C8H18ClLiN2O4 [Fdd2, no. 43] / r2SCAN+rVV10 / bulk modulus B: 15 GPa
CuAlS2 [P-4m2] / DFT-r2SCAN / bulk modulus B: 90 GPa [experiment: CuAlS2 (chalcopyrite, I-42d): bulk modulus 99 GPa]